compound & symmetry & theory & theoretical energy gap [eV] \\
\hline
intermetallic Zr$_{3}$MoPt$_{2}$ & P4/mmm & PBEsol+DMFT & 0.0 \\
SnCd3SeTe3 & R3m & r2SCAN+SOC & 0.0 \\